Simulation summary

Task: estimate the r2SCAN+rVV10 result for the etch step (*O)2SiF2 + HF(g) + HF(g) → (*O)SiF3 + *OH + HF(g) (HF breaking the Si-O back bond, with a second HF as the proton's relay; once the site has reacted with 1 HF) on α-quartz SiO2(10-10) with 7.6 vicinal silanols per nm² (1.31 nm² cell).
Answer: ZPE correction to the activation energy from the adsorbed state -0.08 eV, ΔE_ZPE of the transition state vs. separated reactants 0.08 eV, zero-point correction ΔE_ZPE to the adsorption energy of the co-adsorbed reactant pair 0.16 eV and ZPE correction to the reaction energy (separated reactants → separated products) 0.08 eV